Q: What does LAK on r2SCAN geometries give for a Zn atom (bonded to 3 O and 1 H; to 4 O without the defect; 1.83 Å from the defect) at an O vacancy holding one H (charge +1; as H on metal; the missing O was bonded to 1 Ga and 3 Zn; nearest metals Zn at 1.9 Å, Zn at 1.9 Å, Ga at 2.0 Å, Zn at 2.4 Å and Zn at 3.7 Å) in amorphous Ga-Zn oxide (Ga:Zn = 1:1) (remark: such values missed their lab check; a learned potential made the glass)?
A: The ⁶⁷Zn quadrupolar coupling constant C_Q is 25.1 MHz.